Simulation summary

In2 Mg1 Sr8 (space group Immm, No. 71) by HSE12s → density of states within about 0.4 eV of the Fermi level 0.715 states/eV per atom